Calculated properties

Within HSE, a Co substitutional on Si in zincblende carborundum (3C polytype, charge -2, spin 3/2, about Td symmetry, nucleus: C with 4 Si at 1.87 to 1.90 Å, 4.77 Å from the atom with the most spin, mean of 12 alike) is found to have an isotropic ¹³C hyperfine coupling constant of 2.89 MHz, an anisotropic ¹³C HFC A_aniso (A∥ = A_iso + 2A_aniso) of 0.37 MHz, a Voronoi spin population of the atom of 0.007 electrons, a l = 0 projected spin population in the atom's PAW sphere of 0.001 electrons and a p-orbital spin population in the atom's PAW sphere of 0.004 electrons.

Within r²SCAN on HSE06 geometries, an Ag substitutional in carbon (Fd-3m) (charge -1, spin 1, about C3v symmetry, nucleus: C with 4 C at 1.54 to 1.56 Å, 2.97 Å from the atom with the most spin, mean of 3 alike) (remark: in a test radical the isotropic part was over 25% off the all-electron value) is found to have an isotropic ¹³C hyperfine coupling constant of 5.65 MHz and an anisotropic ¹³C HFC A_aniso (A∥ = A_iso + 2A_aniso) of -0.52 MHz.